Calculated properties

When Li4SnS4 (No. 121) is calculated with WC, the reciprocal of the direction-averaged inverse hole effective mass is 1.182 m_0, the VRH shear modulus G is 9.60 GPa, the E_Hill is 24.68 GPa, the C11 is 53.89 GPa and the C12 is 16.51 GPa.
We ran DFT (PBEsol) on RbTlIn2Cl4 (No. 10) (remark: doubtful) and found that its reciprocal of the direction-averaged inverse hole effective mass is 0.382 m_0.
When PtN2 (Pa-3) (+1.5% uniaxial strain along [001]) is calculated with LAK (remark: doubtful), the reciprocal of the direction-averaged inverse hole effective mass is 0.261 m_0.
We ran rev-vdW-DF2 on CdB2O4 (No. 87) (uniaxially strained by -2.4% along [001]) and found that its reciprocal of the direction-averaged inverse hole effective mass is 1.587 m_0.
When RbCrSe2O8 (No. 147) is calculated with DFT (PBEsol) (remark: doubtful), the reciprocal of the direction-averaged inverse hole effective mass is 9.033 m_0.
We ran r2SCAN meta-GGA on Ag2Se (Cmcm) (on the lattice of Ag2S) (remark: doubtful) and found that its reciprocal of the direction-averaged inverse hole effective mass is 0.460 m_0. In the lab, unstrained Ag2Se (P212121) shows a hole mass of 0.54 m_e.
When Zn3AsCl3 (No. 6) is calculated with DFT (PBEsol), the reciprocal of the direction-averaged inverse hole effective mass is 0.291 m_0, the VRH shear modulus G is 12.45 GPa, the E_Hill is 32.38 GPa, the polycrystalline Poisson's ratio ν (Hill average) is 0.300 and the longitudinal acoustic velocity (polycrystalline average) is 3.494 km s⁻¹.
We ran r2SCAN+D3(BJ) on C3H6O (P21/c) (at 3 GPa) (remark: doubtful) and found that its reciprocal of the direction-averaged inverse hole effective mass is 4.355 m_0.
When Ga5AlP2Sb4 (No. 5) (-2.4% (001) biaxial strain, out-of-plane dimension fixed) is calculated with r2SCAN meta-GGA, the reciprocal of the direction-averaged inverse hole effective mass is 0.168 m_0, the E(ε) − E(0) is 14.51 meV per atom and the half-trace of the in-plane stress tensor (compression negative) is -3.889 GPa.
We ran DFT (PBEsol) on LiCd2GaS4 (No. 82) and found that its reciprocal of the direction-averaged inverse hole effective mass is 0.471 m_0.
When Si3C4 (C2/m) is calculated with DFT (PBEsol), the reciprocal of the direction-averaged inverse hole effective mass is 0.449 m_0.
When PbSnZnSe3 (No. 156) is calculated with DFT (PBEsol) (remark: doubtful: the gap is so narrow that the bands may be inverted), the reciprocal of the direction-averaged inverse hole effective mass is 0.433 m_0.
We ran DFT-LDA on Kr (No. 225) (pressurized to 3 GPa) and found that its reciprocal of the direction-averaged inverse hole effective mass is 1.219 m_0.
We ran r2SCAN+rVV10 on β-KrF2 (P42/mnm) and found that its reciprocal of the direction-averaged inverse hole effective mass is 2.099 m_0.
When Ag2MgSiO4 (No. 82) (pressurized to 8 GPa) is calculated with r2SCAN meta-GGA (remark: doubtful), the reciprocal of the direction-averaged inverse hole effective mass is 2.506 m_0.
When LaCN2Cl (No. 11) (biaxial ε∥ = -3.6%, (001) plane) is calculated with DFT (PBEsol) (remark: doubtful), the reciprocal of the direction-averaged inverse hole effective mass is 0.901 m_0.